Relaxed structures from a DFT study of Mo on Si's site at the Si core of the 90° Shockley partial in SiC (F-43m)

They can include metastable forms and reference structures, such as a clean host or a free molecule. Learned potentials proposed many of the starting structures, and made any amorphous part.

The defect in the dipole's cell (C288MoSi287, charge +1, net moment 1 μB), relaxed in r2SCAN:
576
Lattice="15.0888 -15.1411 0.0158 16.9147 15.1411 -0.0209 0 0 12.3218" pbc="T T T"
C 12.054 -10.413 0.011
Si 13.836 -9.778 0.01
C 8.442 -7.881 0.017
C 13.823 -7.881 0.007
Si 15.609 -7.255 0.006
Si 10.239 -7.243 0.006
C 15.646 -5.363 0.005
C 20.927 -5.383 0.005
Si 22.7 -4.787 0.022
Si 6.593 -4.696 0.009
Si 12.095 -4.713 0.003
Si 17.435 -4.735 0.003
C 22.753 -2.902 0.024
C 27.841 -2.917 0.007
C 6.512 -2.8 0.004
C 17.542 -2.845 0
Si 2.854 -2.197 0.005
C 2.609 -0.31 0.03
C 14.308 -0.311 -0.001
Si 0.803 0.322 0.003
Si 6.041 0.366 0.013
C 16.285 2.213 -0.004
C 27.267 2.158 0.006
Si 18.086 2.843 -0.007
Si 29.042 2.829 -0.006
Si 12.832 2.902 -0.002
C 18.155 4.734 0
C 23.55 4.682 0.029
C 12.868 4.765 0.004
Si 25.351 5.328 0.005
Si 14.631 5.379 0.002
Si 19.951 5.353 0.005
C 9.339 7.242 -0.004
C 14.634 7.255 0.005
C 19.965 7.253 0.003
Si 11.103 7.853 0.018
Si 16.398 7.887 0
Si 21.753 7.885 0.007
C 11.079 9.714 0.047
C 16.357 9.773 -0.004
C 21.727 9.79 -0.002
Si 12.824 10.355 0.005
Si 18.119 10.407 -0.008
C 18.017 12.296 -0.017
Si 14.465 12.907 -0.018
Si 10.94 0.501 0.128
Si 23.546 2.755 0.065
Si 24.522 -2.324 0.17
C 25.056 -0.5 0.606
Si 8.828 0.536 1.133
C 26.589 -0.494 1.316
C 9.439 -2.704 1.381
C 13.051 -12.935 1.547
C 14.737 -10.406 1.549
C 20.031 -10.371 1.531
Si 16.505 -9.772 1.547
C 11.13 -7.884 1.548
C 16.491 -7.885 1.545
C 21.775 -7.884 1.537
Si 12.931 -7.254 1.548
Si 18.262 -7.252 1.543
Si 23.545 -7.293 1.549
C 18.293 -5.37 1.543
C 7.544 -5.298 1.549
C 12.967 -5.349 1.548
Si 20.068 -4.754 1.545
Si 9.363 -4.682 1.52
Si 14.777 -4.729 1.546
C 20.151 -2.87 1.539
C 3.792 -2.822 1.548
C 14.886 -2.835 1.546
Si 16.706 -2.203 1.538
Si 11.391 -2.132 1.524
C 22.174 -0.383 1.489
C 16.944 -0.317 1.525
Si 18.77 0.311 1.497
Si 30.169 0.312 1.511
C 3.259 2.227 1.533
C 13.658 2.226 1.539
C 18.965 2.199 1.528
C 8.454 2.329 1.458
Si 20.799 2.803 1.533
Si 4.981 2.902 1.516
Si 15.437 2.854 1.539
Si 10.21 2.958 1.522
C 15.498 4.739 1.542
C 20.847 4.708 1.543
C 26.244 4.667 1.54
C 10.221 4.8 1.536
Si 6.695 5.403 1.506
Si 11.993 5.386 1.543
Si 17.277 5.368 1.54
C 17.288 7.258 1.541
Si 13.747 7.874 1.547
Si 19.066 7.886 1.541
C 13.71 9.749 1.548
C 19.031 9.782 1.536
Si 15.457 10.395 1.536
Si 20.805 10.421 1.534
C 15.364 12.28 1.524
Si 17.099 12.93 1.523
C 16.883 14.821 1.518
Si 14.812 -12.295 1.55
Si 11.131 -9.806 1.552
Si 7.542 -7.24 1.559
C 23.541 -5.447 1.558
Si 25.29 -4.838 1.625
Si 21.926 -2.273 1.553
Si 26.963 -2.33 1.555
Si 5.556 -2.153 1.552
C 5.329 -0.266 1.608
C 11.786 -0.287 1.582
Si 3.468 0.343 1.563
Si 13.531 0.339 1.555
Si 26.269 2.725 1.552
Si 22.654 5.324 1.568
C 11.988 7.245 1.556
C 22.665 7.25 1.55
C 25.261 -2.996 1.715
C 24.385 2.107 1.657
Si 23.921 0.231 1.869
C 9.188 -0.198 2.882
Mo 8.512 -2.081 3.028
C 29.275 -0.336 3.011
Si 21.345 0.268 3.019
Si 27.399 0.264 2.963
Si 7.578 2.949 3.008
C 7.58 4.799 3.04
C 15.713 -12.927 3.089
Si 17.461 -12.286 3.092
C 12.05 -10.421 3.089
C 17.394 -10.403 3.086
Si 13.834 -9.783 3.088
Si 19.148 -9.761 3.08
C 8.441 -7.884 3.098
C 13.823 -7.886 3.087
C 19.131 -7.89 3.082
Si 15.609 -7.257 3.085
Si 20.895 -7.275 3.079
Si 10.237 -7.24 3.086
C 15.647 -5.366 3.084
C 20.903 -5.418 3.084
C 10.26 -5.3 3.075
Si 22.669 -4.847 3.092
Si 6.619 -4.682 3.097
Si 12.089 -4.704 3.088
Si 17.435 -4.736 3.083
C 22.676 -3.021 3.089
C 27.844 -2.904 3.102
C 12.176 -2.802 3.097
C 17.539 -2.848 3.08
C 6.512 -2.735 3.101
Si 2.846 -2.201 3.09
Si 14.046 -2.187 3.091
Si 19.331 -2.224 3.077
C 2.618 -0.31 3.087
C 14.31 -0.305 3.112
C 19.551 -0.336 3.056
Si 0.815 0.323 3.071
Si 16.119 0.326 3.086
Si 10.939 0.392 3.088
C 16.292 2.213 3.078
C 21.661 2.156 3.096
C 27.243 2.164 3.065
C 5.828 2.339 3.066
C 11.04 2.263 3.058
Si 18.093 2.84 3.073
Si 29.031 2.818 3.061
Si 12.811 2.872 3.075
C 12.853 4.745 3.083
C 18.159 4.733 3.078
C 23.546 4.68 3.129
Si 25.352 5.323 3.087
Si 9.343 5.402 3.072
Si 14.624 5.369 3.082
Si 19.955 5.352 3.083
C 14.628 7.247 3.085
C 9.337 7.252 3.081
C 19.97 7.256 3.081
Si 11.106 7.848 3.101
Si 16.394 7.882 3.081
Si 21.76 7.889 3.087
C 11.088 9.699 3.129
C 16.354 9.769 3.077
C 21.738 9.806 3.078
Si 12.823 10.358 3.094
Si 18.115 10.403 3.074
C 18.012 12.293 3.065
Si 14.459 12.916 3.056
Si 6.011 0.487 3.207
Si 23.534 2.755 3.186
Si 24.357 -2.349 3.267
C 23.845 -0.514 3.732
Si 8.11 0.506 4.252
C 22.307 -0.503 4.405
C 26.733 -0.381 4.548
C 8.443 2.316 4.54
C 13.036 -12.938 4.623
Si 14.806 -12.301 4.628
C 14.733 -10.409 4.629
C 20.03 -10.368 4.627
Si 11.149 -9.784 4.631
Si 16.502 -9.775 4.627
C 11.14 -7.873 4.625
C 16.488 -7.888 4.626
C 21.777 -7.882 4.62
Si 18.259 -7.256 4.622
Si 23.546 -7.283 4.637
Si 7.541 -7.243 4.641
Si 12.937 -7.25 4.626
C 12.972 -5.35 4.623
C 18.288 -5.377 4.623
C 23.543 -5.43 4.644
C 7.546 -5.305 4.636
Si 20.062 -4.768 4.622
Si 9.368 -4.693 4.631
Si 14.78 -4.73 4.625
C 20.137 -2.894 4.62
C 3.771 -2.841 4.635
C 14.892 -2.84 4.625
Si 21.908 -2.33 4.611
Si 26.957 -2.273 4.632
Si 5.516 -2.154 4.648
Si 16.708 -2.204 4.622
C 16.947 -0.318 4.622
Si 3.412 0.335 4.645
Si 18.75 0.315 4.603
Si 30.148 0.309 4.571
C 3.253 2.227 4.62
C 13.646 2.227 4.621
C 18.953 2.204 4.617
Si 20.779 2.817 4.622
Si 26.339 2.805 4.638
Si 4.978 2.907 4.617
Si 10.204 2.907 4.597
Si 15.433 2.85 4.618
C 15.495 4.736 4.621
C 20.84 4.718 4.628
C 26.279 4.711 4.623
C 10.216 4.768 4.607
Si 6.698 5.4 4.591
Si 11.986 5.374 4.626
Si 17.276 5.364 4.62
C 11.985 7.236 4.638
C 17.286 7.254 4.62
C 22.662 7.256 4.632
Si 13.746 7.868 4.627
Si 19.064 7.881 4.621
C 13.712 9.741 4.628
C 19.026 9.775 4.615
Si 15.456 10.396 4.616
Si 20.798 10.412 4.619
C 15.362 12.285 4.603
Si 17.099 12.931 4.603
C 16.885 14.824 4.584
Si 25.299 -4.827 4.683
C 25.276 -2.975 4.74
C 9.432 -2.743 4.689
Si 11.341 -2.138 4.656
C 5.163 -0.287 4.678
C 11.597 -0.26 4.696
Si 13.462 0.348 4.651
C 24.558 2.141 4.741
Si 22.647 5.336 4.65
Si 24.988 0.257 4.954
C 7.825 -0.279 5.968
Si 21.518 0.258 6.049
Si 8.295 -2.127 6.137
C 19.639 -0.339 6.103
C 29.358 -0.339 6.126
Si 27.565 0.263 6.082
C 21.693 2.157 6.138
C 5.874 2.254 6.142
Si 7.587 2.933 6.1
C 7.58 4.786 6.124
Si 9.344 5.388 6.147
C 18.016 12.296 6.15
Si 14.465 12.907 6.144
C 15.707 -12.926 6.17
Si 17.455 -12.285 6.171
C 12.053 -10.414 6.172
C 17.394 -10.399 6.167
Si 13.836 -9.779 6.171
Si 19.147 -9.744 6.161
C 8.442 -7.884 6.18
C 13.823 -7.882 6.168
C 19.137 -7.872 6.162
Si 15.609 -7.255 6.167
Si 20.906 -7.255 6.16
Si 10.241 -7.25 6.169
C 15.646 -5.364 6.167
C 20.927 -5.383 6.166
C 10.273 -5.334 6.16
Si 22.7 -4.787 6.183
Si 6.592 -4.699 6.177
Si 12.094 -4.717 6.165
Si 17.435 -4.735 6.164
C 22.753 -2.902 6.184
C 27.841 -2.917 6.168
C 6.509 -2.805 6.169
C 12.204 -2.822 6.167
C 17.542 -2.846 6.162
Si 2.852 -2.198 6.18
Si 14.049 -2.194 6.166
Si 19.342 -2.222 6.153
C 2.612 -0.309 6.192
C 14.304 -0.313 6.167
Si 0.804 0.322 6.165
Si 16.105 0.325 6.154
Si 6.044 0.363 6.179
C 16.284 2.212 6.159
C 27.267 2.158 6.167
C 11.076 2.348 6.152
Si 18.086 2.843 6.156
Si 23.545 2.754 6.227
Si 29.042 2.829 6.155
Si 12.831 2.903 6.161
C 18.155 4.733 6.162
C 23.549 4.681 6.191
C 12.868 4.765 6.165
Si 25.351 5.327 6.167
Si 14.631 5.379 6.163
Si 19.951 5.353 6.166
C 9.339 7.241 6.157
C 14.634 7.255 6.167
C 19.964 7.252 6.164
Si 11.103 7.852 6.18
Si 16.397 7.887 6.161
Si 21.752 7.884 6.169
C 11.079 9.714 6.208
C 16.357 9.773 6.158
C 21.725 9.788 6.158
Si 12.824 10.355 6.167
Si 18.118 10.407 6.156
Si 24.522 -2.325 6.331
Si 10.923 0.506 6.301
C 25.056 -0.501 6.767
Si 8.819 0.513 7.329
C 26.589 -0.494 7.477
C 9.407 -2.735 7.619
C 8.451 2.322 7.624
C 13.051 -12.934 7.708
Si 14.812 -12.295 7.711
C 14.737 -10.405 7.71
C 20.031 -10.369 7.689
Si 11.131 -9.806 7.715
Si 16.505 -9.772 7.708
C 11.13 -7.887 7.711
C 16.491 -7.885 7.706
C 21.775 -7.884 7.696
Si 12.931 -7.255 7.71
Si 18.262 -7.252 7.704
Si 23.545 -7.293 7.71
Si 7.542 -7.234 7.722
C 12.967 -5.351 7.71
C 18.293 -5.371 7.704
C 23.541 -5.447 7.719
C 7.546 -5.297 7.71
Si 20.068 -4.755 7.706
Si 9.363 -4.666 7.675
Si 14.775 -4.73 7.708
C 20.152 -2.871 7.7
C 3.814 -2.814 7.718
C 14.885 -2.837 7.71
Si 21.926 -2.273 7.714
Si 26.962 -2.33 7.716
Si 16.704 -2.204 7.701
Si 5.594 -2.144 7.734
Si 11.343 -2.147 7.691
C 22.174 -0.383 7.65
C 11.761 -0.297 7.75
C 16.943 -0.318 7.688
Si 3.473 0.345 7.724
Si 13.508 0.331 7.72
Si 18.769 0.311 7.659
Si 30.169 0.312 7.672
C 3.259 2.228 7.693
C 13.651 2.221 7.701
C 18.965 2.199 7.689
Si 26.269 2.726 7.714
Si 20.799 2.803 7.695
Si 4.98 2.905 7.676
Si 15.431 2.852 7.701
Si 10.204 2.952 7.684
C 15.496 4.737 7.703
C 20.848 4.709 7.704
C 26.244 4.666 7.701
C 10.22 4.797 7.698
Si 22.654 5.327 7.729
Si 6.696 5.402 7.666
Si 11.99 5.383 7.705
Si 17.276 5.368 7.702
C 11.987 7.244 7.717
C 17.289 7.259 7.702
C 22.666 7.252 7.711
Si 13.746 7.873 7.708
Si 19.068 7.889 7.702
C 13.71 9.749 7.71
C 19.036 9.786 7.697
Si 15.457 10.395 7.698
Si 20.813 10.429 7.698
C 15.363 12.28 7.686
Si 17.098 12.93 7.687
C 16.883 14.822 7.679
Si 25.29 -4.838 7.786
C 5.332 -0.258 7.773
C 24.385 2.107 7.818
C 25.261 -2.996 7.876
Si 23.922 0.231 8.031
C 9.094 -0.274 9.054
Si 27.399 0.264 9.124
C 15.713 -12.926 9.25
C 17.394 -10.403 9.247
Si 13.834 -9.782 9.249
Si 19.148 -9.76 9.24
C 13.823 -7.886 9.248
C 19.132 -7.889 9.243
Si 15.609 -7.257 9.246
Si 20.895 -7.274 9.239
Si 10.235 -7.233 9.247
C 15.647 -5.367 9.246
C 20.903 -5.418 9.245
C 10.256 -5.301 9.235
Si 12.082 -4.704 9.249
Si 17.434 -4.736 9.244
C 17.54 -2.849 9.241
Si 2.855 -2.198 9.25
Si 19.331 -2.224 9.238
Si 8.593 -2.1 9.181
C 2.619 -0.307 9.248
C 19.552 -0.336 9.217
C 29.275 -0.336 9.172
Si 0.817 0.323 9.231
Si 16.113 0.325 9.246
Si 21.345 0.268 9.18
C 11.017 2.239 9.219
C 16.289 2.212 9.238
C 27.243 2.164 9.226
C 5.822 2.352 9.227
Si 18.092 2.841 9.234
Si 29.031 2.819 9.222
Si 12.794 2.857 9.236
Si 7.577 2.953 9.171
C 12.847 4.736 9.244
C 18.16 4.735 9.239
C 7.579 4.803 9.201
Si 25.352 5.326 9.248
Si 9.343 5.402 9.233
Si 14.62 5.364 9.242
Si 19.957 5.357 9.244
C 14.627 7.244 9.246
C 9.337 7.252 9.242
C 19.976 7.264 9.241
Si 16.394 7.882 9.242
Si 21.769 7.903 9.247
C 16.356 9.769 9.238
C 21.759 9.829 9.238
Si 18.118 10.406 9.235
C 18.018 12.295 9.226
Si 14.458 12.916 9.217
Si 17.461 -12.286 9.253
C 12.05 -10.421 9.251
C 8.441 -7.883 9.259
Si 22.669 -4.846 9.252
Si 6.646 -4.639 9.255
C 22.676 -3.02 9.25
C 27.844 -2.904 9.263
C 12.166 -2.805 9.257
C 6.639 -2.668 9.253
Si 14.031 -2.19 9.251
C 14.303 -0.308 9.271
Si 10.869 0.352 9.25
C 21.661 2.156 9.257
Si 23.535 2.756 9.347
C 23.547 4.682 9.29
Si 11.106 7.848 9.262
C 11.088 9.699 9.29
Si 12.823 10.358 9.255
Si 24.357 -2.349 9.428
Si 6.007 0.503 9.374
C 23.845 -0.514 9.893
Si 8.105 0.522 10.402
C 22.307 -0.503 10.566
C 26.733 -0.381 10.709
Si 30.148 0.309 10.731
C 8.439 2.326 10.706
C 16.884 14.824 10.744
C 13.037 -12.938 10.784
Si 14.806 -12.3 10.789
C 14.734 -10.409 10.79
C 20.029 -10.364 10.79
Si 11.149 -9.782 10.792
Si 16.503 -9.775 10.788
C 11.139 -7.869 10.787
C 16.488 -7.888 10.787
C 21.777 -7.88 10.78
Si 18.259 -7.256 10.783
Si 23.546 -7.282 10.797
Si 7.541 -7.234 10.798
Si 12.936 -7.248 10.787
C 18.288 -5.377 10.785
C 23.543 -5.429 10.805
C 7.546 -5.299 10.795
C 12.971 -5.35 10.785
Si 20.062 -4.768 10.783
Si 25.299 -4.826 10.844
Si 9.359 -4.663 10.782
Si 14.779 -4.73 10.785
C 20.138 -2.894 10.781
C 3.797 -2.832 10.784
C 14.892 -2.841 10.782
C 9.399 -2.733 10.77
Si 21.908 -2.33 10.772
Si 26.957 -2.273 10.793
Si 11.301 -2.151 10.807
Si 16.707 -2.204 10.78
Si 5.559 -2.144 10.784
C 5.16 -0.282 10.84
C 16.947 -0.319 10.78
Si 3.412 0.336 10.806
Si 13.45 0.343 10.805
Si 18.75 0.315 10.763
C 3.252 2.228 10.782
C 13.64 2.223 10.78
C 18.953 2.205 10.777
Si 15.429 2.849 10.777
Si 20.779 2.819 10.782
Si 26.339 2.806 10.799
Si 4.975 2.911 10.779
Si 10.196 2.906 10.755
C 15.494 4.735 10.782
C 20.841 4.72 10.788
C 26.279 4.712 10.784
C 10.216 4.768 10.769
Si 22.648 5.339 10.81
Si 6.697 5.403 10.752
Si 11.985 5.372 10.785
Si 17.276 5.365 10.78
C 11.986 7.236 10.798
C 17.288 7.255 10.781
C 22.663 7.259 10.792
Si 13.746 7.868 10.787
Si 19.067 7.885 10.781
C 13.712 9.741 10.788
C 19.032 9.779 10.775
Si 15.457 10.396 10.776
Si 20.808 10.42 10.775
C 15.362 12.285 10.762
Si 17.099 12.931 10.761
C 25.276 -2.975 10.901
C 11.583 -0.269 10.851
C 24.558 2.141 10.902
Si 24.988 0.258 11.115
C 7.823 -0.27 12.12
Si 8.295 -2.116 12.208
Si 21.518 0.258 12.209
Si 27.565 0.263 12.243
C 15.707 -12.927 12.331
Si 17.455 -12.285 12.332
C 17.394 -10.398 12.329
Si 19.147 -9.744 12.323
C 19.137 -7.871 12.324
Si 20.906 -7.255 12.322
C 10.268 -5.318 12.315
C 12.206 -2.819 12.317
Si 14.051 -2.192 12.32
Si 19.342 -2.222 12.313
C 19.639 -0.339 12.263
C 29.358 -0.339 12.287
Si 16.107 0.326 12.31
C 21.693 2.157 12.299
C 5.873 2.256 12.304
C 11.075 2.345 12.312
Si 7.584 2.943 12.255
C 7.578 4.793 12.286
Si 9.344 5.391 12.306
